Computed values

| Formula | Symmetry | System | lab value | Functional | Remark | Result |
|---|---|---|---|---|---|---|
| zincblende BN | - | zirconium substituting for boron (Zr(B)) | - | G0W0 from r2SCAN + r2SCAN relaxation energies | not converged with the cell's size; less sure for a partly filled d or f shell; the host's gap may be too narrow; not checked against measurements | transition level above valence band (+1/0) 5.14 eV |
| InAl7N8 | Cm | Hf on In's site, an ordered alloy | - | HSE06 + a hydrogenic model with r2SCAN's band mass | spin-orbit coupling matters here, and is left out; less sure for a partly filled d or f shell; the host's gap may be too narrow; this method missed its lab check | transition level above valence band (+1/0) 4.50 eV; transition level below conduction band (+1/0) 0.05 eV |
| 4H-SiC | - | vacancy–nitrogen complex (V(Si)–N(C)), in its lowest form at each charge | - | DD-r2SCAN | its two charges lie on unlike sites or axes; not checked against measurements | transition level above valence band (0/-1) 1.69 eV; pressure coefficient of the transition level's height above the valence band (0/-1) -3 meV/GPa; pressure coefficient of the transition level's depth below the conduction band (0/-1) 6 meV/GPa |
| tetragonal BaTiO3 | P4mm | interstitial Zn | - | r2SCAN with HSE06 band edges + a hydrogenic model with r2SCAN's band mass | the perfect host is probably unstable at 0 K; a lower state may be missing; the host's gap is unsure | transition level above valence band (+2/+1) 3.30 eV; transition level below conduction band (+2/+1) 0.00 eV; transition level above valence band (+1/0) 3.31 eV; transition level below conduction band (+1/0) 0.00 eV |
| c-Si | - | chlorine–arsenic complex (Cl(i)–As(Si)), in its lowest form at each charge | - | r2SCAN meta-GGA | the pair may not be bound | transition level above valence band (+2/0) 0.21 eV; pressure coefficient of the transition level's height above the valence band (+2/0) -7 meV/GPa; pressure coefficient of the transition level's depth below the conduction band (+2/0) -11 meV/GPa |
| 2H-MoTe2 | - | aluminum substituting for molybdenum (Al(Mo)) | - | r2SCAN+rVV10 with HSE06 band edges | not converged with the cell's size; a charge may not be stable; this method missed its lab check | transition level above valence band (+1/0) 0.29 eV; transition level below conduction band (+1/0) 0.90 eV |
| P-for-Se substitution in a freestanding monolayer of GaSe | - | - | - | rev-vdW-DF2 | such values missed their lab check | transition level above valence band (+1/0) 0.00 eV; transition level below conduction band (+1/0) 1.87 eV; transition level relative to the vacuum level (+1/0) -6.02 eV; transition level above valence band (0/-1) 0.82 eV; transition level below conduction band (0/-1) 1.04 eV; transition level relative to the vacuum level (0/-1) -5.20 eV |
| monoclinic Ga2O3 | - | nitrogen substituting for oxygen (N(O)), on the O site with 3 Ga neighbours at a mean 1.87 Å, net spin 1 μB at charge 0 and 0 μB at charge -1, in a metastable form at charge -1 | Ga2O3 (β, C2/m): defect level above the valence band 0.165 eV (film, for N, acceptor) | r2SCAN meta-GGA | this method missed its lab check | transition level above valence band (0/-1) 2.16 eV; transition level below conduction band (0/-1) 0.86 eV |
| cubic In2O3 | - | silicon substituting for oxygen (Si(O)) | - | r2SCAN with HSE06 band edges | an unsure finite-size correction; the host's gap may be too narrow; the carriers probably lie mostly on the host's atoms | transition level above valence band (+6/+4) 1.75 eV; transition level below conduction band (+6/+4) 0.86 eV |
| Re_W in free-standing monolayer 2H-WSe2 under 4% biaxial tensile strain | - | - | - | HSE06 hybrid DFT | depends on the cell's size; such values missed their lab check | transition level above valence band (+1/0) 0.90 eV; transition level below conduction band (+1/0) 0.59 eV; transition level relative to the vacuum level (+1/0) -4.69 eV; transition level above valence band (0/-1) 1.63 eV; transition level below conduction band (0/-1) -0.15 eV; transition level relative to the vacuum level (0/-1) -3.96 eV |
| wurtzite GaN | - | tungsten substituting for gallium (W(Ga)), net spin 0 μB at charge +3 and 1 μB at charge +2 | - | DD-r2SCAN | - | transition level above valence band (+3/+2) 1.64 eV; transition level below conduction band (+3/+2) 2.05 eV |
| alpha-quartz SiO2 | #154 | silver substituting for silicon (Ag(Si)) | - | HSE06 hybrid DFT | less sure for a partly filled d or f shell; the host's gap may be too narrow | transition level above valence band (+2/0) 1.54 eV; transition level below conduction band (+2/0) 6.29 eV; transition level above valence band (0/-1) 2.41 eV; transition level below conduction band (0/-1) 5.41 eV; transition level above valence band (-1/-2) 4.37 eV; transition level below conduction band (-1/-2) 3.46 eV |